DFT (LDA) gives the (010) surface plane of cadmium antimonide CdSb (Pbca, #61) (t_film = 8.3 Å) an E_vac − E_VBM of 4.66 eV. SCAN predicts that a neutral tellurium vacancy (6-fold site) in a sheet of SnSb2Te4 (periodic cell with 28 atoms) (remark: doubtful) has an E_vac − E_VBM of 4.46 eV. DFT-PBEsol predicts that the (110) surface plane of scandium aluminum nitride ScAlN2 (P4/mmm, #123) (t_film = 4.3 Å) has an E_vac − E_VBM of 3.61 eV. BLYP predicts that the (11-20) surface of Li4CdP2 (R-3m) (6.6 Å film) has an E_vac − E_VBM of 3.63 eV. In experiments on the (110) surface of AlSb (F-43m), the ionisation energy is 5.22 eV (single crystal, (110) face, 2e+17 carriers per cm³, 300 K, p-type, photoemission threshold). r2SCAN+D3(BJ) gives the (110) surface plane of aluminum antimonide AlSb (F-43m, #216) (t_film = 4.4 Å) an E_vac − E_VBM of 5.36 eV. In experiments on CdTe (F-43m), the ionisation energy is 5.9 eV (photoemission threshold). HSE06@PBE gives the wurtzite CdTe(10-10) surface (P6_3mc, #186) (t_film = 8.1 Å) an E_vac − E_VBM of 5.77 eV. PBEsol+D3(BJ) predicts that an atomically thin sheet of InBi2SbTe6 (remark: doubtful) has an E_vac − E_VBM of 5.32 eV. DFT-r2SCAN predicts that the Sn2SiGe3(11-20) surface (P3m1, #156) (4.2 Å film with H-terminated surfaces) has an E_vac − E_VBM of 5.08 eV. HSE06@PBE gives an atomically thin sheet of PtSn2S3Se3 (Cm, #8) (number of layers: 2) (remark: doubtful) an E_vac − E_VBM of 6.08 eV. HSE06@PBE gives the (11-20) surface of ferroelectric LiNbO3 (R3c) (5.1 Å film) an E_vac − E_VBM of 7.52 eV. DFT-HSE06 predicts that the (11-20) surface of Pb3S2Se (P-3m1) (8.6 Å film) has an E_vac − E_VBM of 5.10 eV. Experimentally, the (110) surface of GaAs (F-43m) has an ionisation energy of 5.5 eV (zinc blende, single crystal, (110) face, cleaved in UHV). DFT-PBEsol gives the zinc-blende GaAs(110) surface (t_film = 16.0 Å) an E_vac − E_VBM of 4.93 eV. PBE+D3(BJ) predicts that an atomically thin sheet of BiSbSe3 (R3m, #160) (1 monolayer) (remark: doubtful) has an E_vac − E_VBM of 5.60 eV. Experiment gives AlAs (F-43m) an ionisation energy of 6 eV. PBE+D3(BJ) gives the zinc-blende AlAs(110) surface (t_film = 12.2 Å) an E_vac − E_VBM of 5.32 eV. DFT-r2SCAN gives the AgAsO2(001) surface (C2, #5) (t_film = 6.3 Å) an E_vac − E_VBM of 5.23 eV. Experimentally, MgO (Fm-3m) has an ionisation energy of 6.7 eV (MIES). DFT-PBE predicts that the (110) surface of MgO (Fm-3m) (16.5 Å film) has an E_vac − E_VBM of 4.67 eV. DFT-PBE predicts that the c-Si(111) surface (12.6 Å film with H-terminated surfaces) has an E_vac − E_VBM of 4.79 eV. PBE+D3(BJ) predicts that an atomically thin sheet of o-SiP (number of layers: 2) has an E_vac − E_VBM of 5.45 eV. r2SCAN+D3(BJ) predicts that a sheet of CdCl2 (R-3m) (5 layers) has an E_vac − E_VBM of 8.32 eV. DFT-r2SCAN predicts that an atomically thin sheet of hafnium tin sulfide Hf2SnS6 (C2/m, #12) (number of layers: 2) has an E_vac − E_VBM of 6.90 eV. RPBE gives the (110) surface of Mg2Si (Fm-3m) (11.2 Å film) an E_vac − E_VBM of 3.88 eV. DFT (LDA) gives an atomically thin sheet of silver gallium bromide AgGaBr4 (C2/m, #12) (1 monolayer) an E_vac − E_VBM of 6.25 eV. DFT (LDA) predicts that the PbSbAsO6(11-20) surface (P312, #149) (t_film = 5.1 Å) has an E_vac − E_VBM of 6.93 eV. DFT (LDA) predicts that a thin (010)-oriented layer of AlGa2AsSb2 (~9 Å slab cut parallel to {100} of the tetragonal parent structure, with P occupying the outermost As sites) has an E_vac − E_VBM of 4.84 eV. DFT-PBE gives an atomically thin sheet of ZrHf3S4Se4 (Pm, #6) (1 monolayer) an E_vac − E_VBM of 5.83 eV. DFT-PBEsol gives the Al5PAs4(100) surface (I-4, #82) (t_film = 17.8 Å) an E_vac − E_VBM of 4.84 eV. HSE06@PBE gives an atomically thin sheet of cadmium zinc chloride CdZnCl4 (C2/m, #12) (number of layers: 2) an E_vac − E_VBM of 8.78 eV. DFT-PBE predicts that the (100) surface of YSc4N5 (C2/m) (9.4 Å film) has an E_vac − E_VBM of 3.77 eV. RPBE predicts that a sheet of 1T-SnSe2 (P-3m1) (2 layers) has an E_vac − E_VBM of 5.87 eV. DFT-PBE gives the anatase HfO2(100) surface (I4_1/amd, #141) (t_film = 4.0 Å) an E_vac − E_VBM of 7.09 eV. DFT-HSE06 gives the (001) surface plane of lithium scandium oxide LiScO2 (P4_12_12, #92) (t_film = 9.9 Å) an E_vac − E_VBM of 5.94 eV. DFT-PBE gives the Hg2SSe(11-20) surface (P3m1, #156) (t_film = 4.3 Å) an E_vac − E_VBM of 5.40 eV.